{"compound": "IrRuCaSi2", "space_group": "#119", "system": "neutral iridium vacancy defect (VIr), 25-atom supercell", "method": "LDA", "electronic density of states near the Fermi level (within about 0.4 eV) [states/eV per atom]": 0.490}
{"compound": "IrCo3Ag3Cu", "space_group": "P-4m2", "method": "optPBE-vdW", "electronic density of states near the Fermi level (within about 0.4 eV) [states/eV per atom]": 1.077, "spin polarization P close to the Fermi level [%]": -63.37, "largest on-site spin moment [μ_B]": 1.743}
{"compound": "AuNb2", "space_group": "#69", "method": "TM", "electronic density of states near the Fermi level (within about 0.4 eV) [states/eV per atom]": 0.663}
{"compound": "Ba2Pt5Ga4", "space_group": "Fmmm", "system": "Si substituting for Ga, 1 in 12", "method": "r2SCAN+SOC", "electronic density of states near the Fermi level (within about 0.4 eV) [states/eV per atom]": 0.381}
{"compound": "Ga8PtY2", "space_group": "#123", "system": "neutral gallium vacancy defect (VGa) (site 2 of 3), 33-atom supercell", "method": "HSE06", "electronic density of states near the Fermi level (within about 0.4 eV) [states/eV per atom]": 0.293}
{"compound": "NbIr", "space_group": "P4/mmm", "system": "Bi substituting for Ir, 1 in 16", "method": "optB88-vdW", "electronic density of states near the Fermi level (within about 0.4 eV) [states/eV per atom]": 0.747}
{"compound": "A15 Mo3Ge", "space_group": "#223", "method": "v2-sregTM", "electronic density of states near the Fermi level (within about 0.4 eV) [states/eV per atom]": 0.493}
{"compound": "ZnTi8Sb2", "space_group": "#2", "system": "neutral zinc antisite on the titanium site (ZnTi) (site 1 of 4), 33-atom supercell", "method": "r2SCAN+SOC", "electronic density of states near the Fermi level (within about 0.4 eV) [states/eV per atom]": 1.002}
{"compound": "Ba2AuAg3Sn4", "space_group": "C222", "method": "GAM", "electronic density of states near the Fermi level (within about 0.4 eV) [states/eV per atom]": 0.505}
{"compound": "2H-NbS2", "space_group": "#194", "system": "scandium incorporated on the niobium sublattice (ScNb), dopant: Sc, 12.5%", "method": "rVV10", "electronic density of states near the Fermi level (within about 0.4 eV) [states/eV per atom]": 0.629}
{"compound": "NiBa2P", "space_group": "#160", "system": "lanthanum incorporated on the barium sublattice (LaBa) (site 2 of 2), 1/14 substitution", "method": "HSE06", "electronic density of states near the Fermi level (within about 0.4 eV) [states/eV per atom]": 0.349}
{"compound": "CdI2-type ZrTe2", "system": "sodium incorporated on the zirconium sublattice (NaZr), 1/9 substitution", "method": "r2SCAN+D3(BJ)", "electronic density of states near the Fermi level (within about 0.4 eV) [states/eV per atom]": 0.342}
{"compound": "Al2NiPtCo4", "space_group": "#12", "system": "germanium incorporated on the aluminum sublattice (GeAl), 1/8 substitution", "method": "HSE12", "electronic density of states near the Fermi level (within about 0.4 eV) [states/eV per atom]": 0.201, "spin polarization P close to the Fermi level [%]": 10.51, "total spin moment per cell [μ_B]": 33.27, "largest on-site spin moment [μ_B]": 2.215}
{"compound": "TaS2", "space_group": "#166", "system": "copper incorporated on the tantalum sublattice (CuTa), 1/8 substitution", "method": "HSE06", "electronic density of states near the Fermi level (within about 0.4 eV) [states/eV per atom]": 0.346}
{"compound": "rock-salt TiC", "space_group": "Fm-3m", "method": "SCAN", "electronic density of states near the Fermi level (within about 0.4 eV) [states/eV per atom]": 0.135}
{"compound": "Al4NiPt3La2", "space_group": "#115", "system": "neutral native platinum interstitial (Pt_i), 30-atom supercell", "method": "HSE06", "electronic density of states near the Fermi level (within about 0.4 eV) [states/eV per atom]": 0.521}
{"compound": "Nb2TaN3", "space_group": "#44", "system": "carbon incorporated on the nitrogen sublattice (CN) (site 4 of 4), 1/12 substitution", "method": "r2SCAN", "electronic density of states near the Fermi level (within about 0.4 eV) [states/eV per atom]": 0.240}
{"compound": "Sn2CdSe2S", "space_group": "#139", "method": "r2SCAN+rVV10", "electronic density of states near the Fermi level (within about 0.4 eV) [states/eV per atom]": 0.075, "enthalpy of mixing ΔH_mix from the I4/mmm end members CdSn2S3 and CdSn2Se3 [meV/atom]": 4.953}
{"compound": "Zr5Si2As", "space_group": "Fmmm", "system": "neutral As vacancy, 32-atom cell", "method": "TASK", "electronic density of states near the Fermi level (within about 0.4 eV) [states/eV per atom]": 0.782}
{"compound": "Rh26Zr", "space_group": "#225", "method": "r2SCAN", "electronic density of states near the Fermi level (within about 0.4 eV) [states/eV per atom]": 1.274}
{"compound": "Pd3MnMg2", "space_group": "#164", "system": "neutral palladium antisite on the manganese site (PdMn), 36-atom supercell", "method": "r2SCAN", "remark": "not the ground state", "electronic density of states near the Fermi level (within about 0.4 eV) [states/eV per atom]": 0.382, "spin polarization P close to the Fermi level [%]": -14.00, "total spin moment per cell [μ_B]": 23.23, "largest on-site spin moment [μ_B]": 4.158}
{"compound": "CoRuTa", "space_group": "#194", "system": "neutral tantalum vacancy defect (VTa), 36-atom supercell", "method": "r2SCAN", "electronic density of states near the Fermi level (within about 0.4 eV) [states/eV per atom]": 0.767, "spin polarization P close to the Fermi level [%]": -21.77, "total spin moment per cell [μ_B]": 6.973, "largest on-site spin moment [μ_B]": 1.631}
{"compound": "D0a Pt3Nb", "method": "HSE06", "electronic density of states near the Fermi level (within about 0.4 eV) [states/eV per atom]": 0.421}
{"compound": "trirutile V2WO6", "system": "gallium incorporated on the vanadium sublattice (Ga_V), 1/8 substitution", "method": "PBEsol", "electronic density of states near the Fermi level (within about 0.4 eV) [states/eV per atom]": 0.494, "spin polarization P close to the Fermi level [%]": 45.49, "total spin moment per cell [μ_B]": 12.86, "largest on-site spin moment [μ_B]": 1.333}
{"compound": "WC-type ZrSe", "system": "neutral oxygen interstitial defect (O_i), 54-atom supercell", "method": "PBEsol", "electronic density of states near the Fermi level (within about 0.4 eV) [states/eV per atom]": 0.189}
{"compound": "MgPt2In", "space_group": "I4/mmm", "system": "neutral Pt-on-Mg antisite, 32-atom cell", "method": "HSE06", "electronic density of states near the Fermi level (within about 0.4 eV) [states/eV per atom]": 0.212}
{"compound": "WNi3", "space_group": "I4/mmm", "system": "neutral W vacancy, 36-atom cell", "method": "HSE06", "electronic density of states near the Fermi level (within about 0.4 eV) [states/eV per atom]": 0.383}
{"compound": "Sc8C3Se4O", "space_group": "#166", "system": "neutral scandium vacancy defect (VSc) (next to 2 C and 1 O), 32-atom supercell", "method": "optB88-vdW", "electronic density of states near the Fermi level (within about 0.4 eV) [states/eV per atom]": 0.161}
{"compound": "6R-TaSe2", "space_group": "R3m", "system": "Co substituting for Ta (site 2 of 2), 1 in 8", "method": "PBEsol", "electronic density of states near the Fermi level (within about 0.4 eV) [states/eV per atom]": 0.400}
{"compound": "Mo2WNbSi8", "space_group": "#139", "system": "neutral silicon vacancy defect (VSi) (next to 1 Mo, 2 Nb, 5 Si and 2 W), 24-atom supercell", "method": "HSE06", "electronic density of states near the Fermi level (within about 0.4 eV) [states/eV per atom]": 0.299}
{"compound": "In2Ni2Co2ZrHf", "space_group": "#115", "method": "r2SCAN", "electronic density of states near the Fermi level (within about 0.4 eV) [states/eV per atom]": 0.288, "spin polarization P close to the Fermi level [%]": 34.63, "largest on-site spin moment [μ_B]": 1.583, "enthalpy of mixing ΔH_mix from the F-43m end members HfCoNiIn and ZrCoNiIn [meV/atom]": 0.156}
{"compound": "Al10CuPtW4", "space_group": "#139", "system": "iron incorporated on the aluminum sublattice (FeAl) (next to 8 Al and 4 W), dopant: Fe, 10%", "method": "SOGGA", "electronic density of states near the Fermi level (within about 0.4 eV) [states/eV per atom]": 0.577, "spin polarization P close to the Fermi level [%]": -5.35, "total spin moment per cell [μ_B]": 3.391, "largest on-site spin moment [μ_B]": 2.603}